Computed values

* Al1 As3 In2 [Pm], iron atom occupying an aluminum lattice site (site 1 of 2), 1 in 4: r2SCAN total spin magnetic moment of the cell 5 μ_B, maximum atom-resolved spin moment 3.672 μ_B
* nickel selenite [Pnma], neutral selenium vacancy, 40-atom cell: PBEsol (remark: not the ground state; doubtful: the cell isn't fully relaxed) total spin magnetic moment of the cell 16.11 μ_B, maximum atom-resolved spin moment 1.557 μ_B
* chalcopyrite cadmium germanium phosphide, hafnium atom occupying a cadmium lattice site, 1 in 16: r2SCAN total spin magnetic moment of the cell 2 μ_B, maximum atom-resolved spin moment 0.558 μ_B
* potassium manganese chloride [I4/mcm], neutral manganese vacancy, 30-atom cell: PBEsol total spin magnetic moment of the cell 3 μ_B, maximum atom-resolved spin moment 4.243 μ_B
* Bi4 Ge1 Te7 [P-3m1], platinum atom occupying a bismuth lattice site (site 2 of 2), 1 in 12: r2SCAN total spin magnetic moment of the cell 1 μ_B, maximum atom-resolved spin moment 0.265 μ_B
* KNbO3 [Amm2], C substituting for O (6-fold site), 1 in 18: PBEsol total spin magnetic moment of the cell 2 μ_B
* Ca1 Co1 La2 O6 [R-3], zirconium atom occupying a lanthanum lattice site, 1 in 8: HSE06 total spin magnetic moment of the cell 3 μ_B, maximum atom-resolved spin moment 1.007 μ_B
* Mg3 Nb6 O11 [P-3m1], cobalt atom occupying a niobium lattice site, 1 in 12: PBEsol total spin magnetic moment of the cell 2 μ_B, maximum atom-resolved spin moment 1.851 μ_B
* rubidium hexachlorotellurate [I4/m], antimony atom occupying a tellurium lattice site, 1 in 4: r2SCAN total spin magnetic moment of the cell 1 μ_B, maximum atom-resolved spin moment 0.220 μ_B
* antimony sulfobromide [C2/m], neutral antimony-on-sulfur antisite defect, 36-atom cell: LDA total spin magnetic moment of the cell 0.989 μ_B, maximum atom-resolved spin moment 0.327 μ_B
* Ag2 K1 Rb1 Te2 [P-3m1], cobalt atom occupying a silver lattice site, 1 in 8: r2SCAN+rVV10 total spin magnetic moment of the cell 2 μ_B, maximum atom-resolved spin moment 1.932 μ_B
* orthorhombic cadmium stannate, neutral tin vacancy, 28-atom cell: PBEsol total spin magnetic moment of the cell 4 μ_B, maximum atom-resolved spin moment 0.573 μ_B
* Co4 Cu1 Nb1 [F-43m], zinc atom occupying a cobalt lattice site, 1 in 16: HSE06 (remark: doubtful) total spin magnetic moment of the cell 21.63 μ_B
* Co1 Fe11 [P-6m2], gallium atom occupying an iron lattice site (site 1 of 6), 9.09% Ga: r2SCAN (remark: doubtful) total spin magnetic moment of the cell 26.99 μ_B
* magnesium metavanadate [C2/m], arsenic atom occupying an oxygen lattice site (2-fold site), 1 in 36: HSE06 total spin magnetic moment of the cell 1 μ_B, maximum atom-resolved spin moment 0.248 μ_B
* C1 F2 Sc2, neutral scandium vacancy in a sheet, 35-atom cell: PBEsol (remark: doubtful) total spin magnetic moment of the cell 1 μ_B
* cubic zinc sulfide, nickel atom occupying a zinc lattice site, 1 in 16: r2SCAN total spin magnetic moment of the cell 2 μ_B, maximum atom-resolved spin moment 1.351 μ_B
* angelellite (Fe4As2O11) [P-1], tin atom occupying an iron lattice site (site 2 of 2), 1 in 8: TM (remark: not the ground state; doubtful: the moment doesn't fit the electron count, so bands are partly filled on this k-mesh) total spin magnetic moment of the cell 30.53 μ_B, maximum atom-resolved spin moment 3.980 μ_B
* AgC4N3 [Ima2], Pd substituting for Ag, 1 in 4: PBEsol+SOC total spin magnetic moment of the cell 0.991 μ_B, maximum atom-resolved spin moment 0.603 μ_B, magnitude of the largest atomic orbital magnetic moment 0.052 μ_B
* Cl1 Cs1 F2 [C2/m], neutral chlorine vacancy, 32-atom cell: r2SCAN+D3(BJ)-ATM total spin magnetic moment of the cell 1 μ_B, maximum atom-resolved spin moment 0.295 μ_B
* KNaCu2Te2 [P-3m1], Sb substituting for Te, 1 in 8: BEEF-vdW (remark: doubtful) total spin magnetic moment of the cell 0.367 μ_B, maximum atom-resolved spin moment 0.037 μ_B
* Cu1 In1 O6 Si2 [R3], boron atom occupying a silicon lattice site (site 1 of 2), 1 in 8: PBEsol total spin magnetic moment of the cell 1 μ_B, maximum atom-resolved spin moment 0.352 μ_B
* B-tantalum pentoxide, indium atom occupying a tantalum lattice site, 1 in 8: MS1 total spin magnetic moment of the cell 2 μ_B, maximum atom-resolved spin moment 0.684 μ_B
* Ba1 Fe1 H8 Mg2 [P-3m1], copper atom occupying a magnesium lattice site, 1 in 6: PBEsol total spin magnetic moment of the cell 1 μ_B, maximum atom-resolved spin moment 0.193 μ_B
* Mn1 O6 Sn1 Y2 [R3], lead atom occupying an yttrium lattice site (site 2 of 2), 1 in 8: SOGGA total spin magnetic moment of the cell 19 μ_B, maximum atom-resolved spin moment 4.336 μ_B
* FeBi2HfO6 [P21/c], Pb substituting for Bi, 1 in 8: PBEsol total spin magnetic moment of the cell 17 μ_B, maximum atom-resolved spin moment 3.576 μ_B
* rutile germanium dioxide [P42/mnm], ruthenium atom occupying a germanium lattice site, 1 in 16: HLE16 total spin magnetic moment of the cell 2 μ_B, maximum atom-resolved spin moment 1.540 μ_B
* beta-NaFeO2-type magnesium silicon nitride, manganese atom occupying a silicon lattice site, 1 in 8: PBEsol total spin magnetic moment of the cell 3 μ_B, maximum atom-resolved spin moment 2.304 μ_B
* reidite (ZrSiO4) [I41/a], Au substituting for Zr, 1 in 8: PBEsol total spin magnetic moment of the cell 1 μ_B, maximum atom-resolved spin moment 0.370 μ_B
* CdI2-type zirconium ditelluride, chromium atom occupying a zirconium lattice site, 1 in 9: HSEsol total spin magnetic moment of the cell 2.892 μ_B, maximum atom-resolved spin moment 3.288 μ_B
* ordered Sn0.0625Ge0.1875Si0.75 [P1], neutral germanium vacancy (site 1 of 3), 48-atom cell: MS0 total spin magnetic moment of the cell 0.001 μ_B, maximum atom-resolved spin moment 0.000 μ_B
* Al2 Cl8 Ti1 [C2/c], tantalum atom occupying a titanium lattice site, 1 in 4: LDA total spin magnetic moment of the cell 9 μ_B, maximum atom-resolved spin moment 1.809 μ_B